C on O's site in Sr2PO3N [Pnma] (site 8d at 0.23 0.53 0.33) was studied in HSE, where its (2-/1-) CTL above the VBM equals 3.02 eV and its (2-/1-) CTL below the CBM equals 2.23 eV.
Within r2SCAN+rVV10, the (10-12) surface of SrAgBi [P63/mmc] (ending in AgBi over 2 Sr) is found to have a vertical relaxation of surface silver (negative towards the centre of the slab) of -0.85 Å and a vertical relaxation of surface bismuth (negative towards the centre of the slab) of 0.06 Å.
a MgCdS<sub>2</sub>(100) slab [P-4m2, no. 115] (outermost layer CdS, subsurface MgS, from the bulk band edges) was studied in r²SCAN, where its E<sub>vac</sub> − E<sub>CBM</sub> equals 4.1 eV.
A random alloy of Pt0.75Pd0.25S [P42/m] was studied in r²SCAN, where its alloy formation energy relative to the end members equals -2.3 meV/atom, its solid-solution interaction parameter W equals -0.024 eV per shared site, its ρ<sub>calc</sub> equals 9.86 g/cm³ and its (V − V<sub>Vegard</sub>)/V<sub>Vegard</sub> equals 0.1 %.